When the gas-phase dissociative electron attachment e⁻ + ZnMe(NEt2) → Zn(NEt2)⁻ + CH3 is calculated with ωB97M-V//ωB97X-D3(BJ) (remark: not checked against measurements), the thermochemical threshold at 0 K is 1.97 eV. When the gas-phase dissociative ionization e⁻ + InMe(NEtMe) → In(NEtMe) + CH3⁺ + 2 e⁻ is calculated with r²SCAN-D4//ωB97X-D3(BJ) (remark: not checked against measurements), the thermochemical threshold at 0 K is 10.90 eV. When the gas-phase EI fragmentation pathway RhBr3 + e⁻ → RhBr2 + Br⁺ + 2e⁻ is calculated with ωB97M-V//ωB97X-D3(BJ) (remark: not checked against measurements; a ground state's spin is unsure), the thermochemical threshold at 0 K is 13.28 eV. When the gas-phase dissociative electron attachment e⁻ + MoClBr3 → MoBr3⁻ + Cl is calculated with r²SCAN-D4//ωB97X-D3(BJ) (remark: not checked against measurements), the thermochemical threshold at 0 K is 1.17 eV. We ran r²SCAN-D4//ωB97X-D3(BJ) on the gas-phase ion-pair formation e⁻ + SiH2I → SiHI⁺ + H⁻ + e⁻ (remark: not checked against measurements) and found that its thermochemical threshold at 0 K is 10.58 eV. When the gas-phase dissociative ionization e⁻ + IrCp(CO)(CNMe) → IrCp(CNMe)⁺ + CO + 2 e⁻ (CNMe: methyl isocyanide) is calculated with ωB97M-V//ωB97X-D3(BJ) (remark: not checked against measurements; far from the other functionals), the thermochemical threshold at 0 K is 8.78 eV. We ran B2GP-PLYP-D3(BJ)//ωB97X-D3(BJ) on the gas-phase dissociative electron attachment e⁻ + InEtCl2 → InCl2⁻ + C2H5 (remark: not checked against measurements) and found that its thermochemical threshold at 0 K is -0.89 eV. When the gas-phase dissociative ionization e⁻ + WEtCl5 → WEtCl4 + Cl⁺ + 2 e⁻ is calculated with PBE0-D3(BJ)//ωB97X-D3(BJ) (remark: not checked against measurements), the thermochemical threshold at 0 K is 14.96 eV. When the gas-phase dissociative electron attachment e⁻ + SnCp(OH) → Sn(OH)⁻ + Cp is calculated with CCSD(T)//ωB97X-D3(BJ) (remark: not checked against measurements), the thermochemical threshold at 0 K is 1.88 eV. When the gas-phase dissociative electron attachment e⁻ + GeMe3(CH2tBu) → GeMe3⁻ + CH2tBu is calculated with ωB97M-V//ωB97X-D3(BJ) (remark: not checked against measurements), the thermochemical threshold at 0 K is 2.10 eV. When electron-impact ion-pair formation from gas-phase GaH(NH2)2 giving Ga(NH2)2⁺ and H⁻ is calculated with PBE0-D3(BJ)//ωB97X-D3(BJ) (remark: not checked against measurements), the thermochemical threshold at 0 K is 9.45 eV. When electron-impact ion-pair formation from gas-phase SiH2Cl2 giving SiH2Cl⁺ and Cl⁻ is calculated with CCSD(T)//ωB97X-D3(BJ) (remark: not checked against measurements), the thermochemical threshold at 0 K is 9.04 eV. We ran r²SCAN-D4//ωB97X-D3(BJ) on the gas-phase dissociative electron attachment e⁻ + Zr(OMe)4(NH3) → Zr(OMe)4⁻ + NH3 (remark: not checked against measurements) and found that its thermochemical threshold at 0 K is 0.89 eV. We ran CCSD(T)//ωB97X-D3(BJ) on the gas-phase dissociative ionization e⁻ + AlMe2(O2CH) → AlMe2⁺ + O2CH + 2 e⁻ (remark: not checked against measurements) and found that its thermochemical threshold at 0 K is 12.35 eV. When the reaction AlH2(OH)(g) + e⁻ → AlH2⁺(g) + OH(g) + 2e⁻ is calculated with PBE0-D3(BJ)//ωB97X-D3(BJ) (remark: not checked against measurements), the thermochemical threshold at 0 K is 12.51 eV. When the gas-phase ion-pair formation e⁻ + GeH3(NEt2) → GeH3⁻ + NEt2⁺ (rearranged) + e⁻ is calculated with ωB97M-V//ωB97X-D3(BJ) (remark: not checked against measurements), the thermochemical threshold at 0 K is 6.38 eV. When electron-impact cracking of AlF2Cl gas to AlFCl⁺ + F + 2e⁻ is calculated with CCSD(T)//ωB97X-D3(BJ) (remark: not checked against measurements), the thermochemical threshold at 0 K is 14.87 eV. We ran PBE0-D3(BJ)//ωB97X-D3(BJ) on the gas-phase dissociative ionization e⁻ + BCl2 → BCl + Cl⁺ + 2 e⁻ (remark: not checked against measurements) and found that its thermochemical threshold at 0 K is 16.75 eV. When the gas-phase ion-pair formation e⁻ + dioxane → C4H7O2⁺ (SMILES [CH]1COCCO1) + H⁻ + e⁻ (parent molecule: 1,4-dioxane) is calculated with CCSD(T)//ωB97X-D3(BJ) (remark: not checked against measurements), the thermochemical threshold at 0 K is 9.83 eV. When dissociative electron capture by gaseous SnBr4 to give SnBr3 + Br⁻ is calculated with B2GP-PLYP-D3(BJ)//ωB97X-D3(BJ) (remark: not checked against measurements), the thermochemical threshold at 0 K is -0.31 eV. We ran B2GP-PLYP-D3(BJ)//ωB97X-D3(BJ) on the gas-phase dissociative electron attachment e⁻ + Ge(dmamp)2 → Ge(dmamp)⁻ (rearranged) + dmamp (dmamp: 1-dimethylamino-2-methyl-2-propoxo) (remark: not checked against measurements) and found that its thermochemical threshold at 0 K is 4.25 eV. When the gas-phase dissociative electron attachment e⁻ + NiCl2 → NiCl⁻ + Cl is calculated with PBE0-D3(BJ)//ωB97X-D3(BJ) (remark: not checked against measurements; a ground state's spin is unsure), the thermochemical threshold at 0 K is 2.46 eV. When the gas-phase dissociative electron attachment e⁻ + P(CF3) → P + CF3⁻ is calculated with r²SCAN-D4//ωB97X-D3(BJ) (remark: not checked against measurements), the thermochemical threshold at 0 K is 1.05 eV. When the gas-phase ion-pair formation e⁻ + RhCp(C2H4) → Rh(C2H4)⁺ + Cp⁻ + e⁻ is calculated with ωB97M-V//ωB97X-D3(BJ) (remark: not checked against measurements), the thermochemical threshold at 0 K is 8.37 eV.